Calculated properties

r²SCAN gives Rh4Ir3Zn [C2/m] a reflectivity at 450 nm of 73 %, a reflectivity at 550 nm of 77 %, a reflectivity at 633 nm of 78 % and a reflectivity at 650 nm of 78 %.
r²SCAN predicts that Ga$_9$Au$_2$Ca$_3$ [Immm, no. 71] has a reflectivity at 450 nm of 66 %, a reflectivity at 550 nm of 64 %, a reflectivity at 633 nm of 64 % and a reflectivity at 650 nm of 64 %.
r²SCAN predicts that Rh$_6$NaSi$_4$ [P$\bar{6}$m2, no. 187] has a reflectivity at 450 nm of 51 %, a reflectivity at 550 nm of 51 %, a reflectivity at 633 nm of 51 % and a reflectivity at 650 nm of 52 %.
r²SCAN predicts that Al$_2$Cu$_5$Si [Pbam, no. 55] has a reflectivity at 450 nm of 65 %, a reflectivity at 550 nm of 66 %, a reflectivity at 633 nm of 67 % and a reflectivity at 650 nm of 68 %.
r²SCAN predicts that AgRhLa$_2$ [R3m, no. 160] has a reflectivity at 450 nm of 45 %, a reflectivity at 550 nm of 48 %, a reflectivity at 633 nm of 51 % and a reflectivity at 650 nm of 51 %.
r²SCAN gives InMg$_2$ [P$\bar{1}$, no. 2] a reflectivity at 450 nm of 85 %, a reflectivity at 550 nm of 87 %, a reflectivity at 633 nm of 86 % and a reflectivity at 650 nm of 86 %.
r²SCAN gives GaMg$_4$Ba$_2$Si$_3$ [P$\bar{4}$m2, no. 115] a reflectivity at 450 nm of 47 %, a reflectivity at 550 nm of 41 %, a reflectivity at 633 nm of 37 % and a reflectivity at 650 nm of 37 %.
r²SCAN gives Rh$_5$ScCa$_2$B$_2$ [P4/mbm, no. 127] a reflectivity at 450 nm of 42 %, a reflectivity at 550 nm of 49 %, a reflectivity at 633 nm of 53 % and a reflectivity at 650 nm of 53 %.
r²SCAN gives YSc2Al [Immm] a reflectivity at 450 nm of 52 %, a reflectivity at 550 nm of 54 %, a reflectivity at 633 nm of 54 % and a reflectivity at 650 nm of 54 %.
r2SCAN+rVV10 gives La$_8$Sb$_3$PTe$_4$ [R$\bar{3}$m, no. 166] a reflectivity at 450 nm of 32 %, a reflectivity at 550 nm of 30 %, a reflectivity at 633 nm of 27 % and a reflectivity at 650 nm of 27 %.
r²SCAN predicts that Ga$_2$NbTi$_3$N$_2$ [P3m1, no. 156] has a reflectivity at 450 nm of 52 %, a reflectivity at 550 nm of 56 %, a reflectivity at 633 nm of 51 % and a reflectivity at 650 nm of 51 %.
r²SCAN gives Ga$_2$RuNiCa [I$\bar{4}$m2, no. 119] a reflectivity at 450 nm of 49 %, a reflectivity at 550 nm of 54 %, a reflectivity at 633 nm of 56 % and a reflectivity at 650 nm of 56 %.